Simulation summary

compound; case; theory; remark; average initial-state O 1s core-level binding energy shift relative to the same atoms in the defect-free structure [eV]
underdense amorphous InGaZnO4 of density 4.75 g/cm³; "11 non-hydroxyl O atoms (those within 4 Å of the defect) at interstitial H (charge +1; as a hydroxyl; nearest metals Ga at 2.3 Å, Ga at 2.6 Å, In at 2.7 Å, Ga at 2.9 Å and Ga at 3.1 Å)"; r²SCAN; "not checked against measurements; a learned potential made the glass; includes a lasting rearrangement of the glass; without the cell's charged background, about 0.2 eV higher per unit of positive charge"; 0.23